Calculated properties

ordered Ir₃In₀.₅Al₀.₅ (P4/mmm, tetragonal), Co dopant on an Ir site (next to 4 In and 8 Ir), substituted fraction x = 1/24
functional: r2SCAN
cell parameter a: 3.902 Å
lattice constant c: 7.719 Å
doped-site bond distance d_avg, averaged over the 12 nearest neighbours: 2.772 Å
relative variation of the volume per atom: -0.438 %

ScTi₂Co₃ (P4/mmm, tetragonal)
functional: rVV10
density of states within about 0.4 eV of the Fermi energy: 0.834 states/eV per atom
DOS spin polarization near E_F: 23.27 %
max. atomic spin moment m_s: 0.873 μB

Sr4In2N (I41/amd), P substituting for N, 1 in 4
functional: PET-OMat-S (machine-learned potential)
ΔE_sub: 0.13 eV

NbVMo3 (Cmcm), (001) surface, 8.8 Å film
functional: r²SCAN+rVV10
work function: 4.60 eV

(101)-oriented BaIr₂B₂ surface (I4/mmm, tetragonal), 7.4 Å thick layer
functional: HSE06
calculated band gap E_g: 0.00 eV

WC-type MoC, Sr dopant on a Mo site, substituted fraction x = 1/18
functional: LDA
density of states within about 0.4 eV of the Fermi energy: 0.392 states/eV per atom

InGa₆P₃Sb₄ (Cm, monoclinic), neutral Ga-on-P antisite defect (site 1 of 3), relative to the pure elements, supercell of 42 atoms
functional: SevenNet-0 (machine-learned potential)
defect formation energy: 0.98 eV

Rh₂Pt (P3̄m1, trigonal)
functional: HSE06
density of states within about 0.4 eV of the Fermi energy: 1.066 states/eV per atom

(100)-oriented IrZn₈ surface (I4/mmm, tetragonal), 16.3 Å thick layer
functional: PBEsol
surface energy γ: 1.09 J m-2

CrRh₃ (Pm3̄m, cubic), Ga dopant on a Rh site, substituted fraction x = 1/24
functional: SevenNet-l3i5 (machine-learned potential)
ΔE_sub: -0.80 eV

Zr2PdH2 (I4/mmm), (100) surface, 4.7 Å film
functional: PBEsol
surface energy γ: 1.94 J m-2

KLiZnTe2 (C2/m)
functional: TASK
harmonic mean of the directional hole effective masses: 0.569 m_0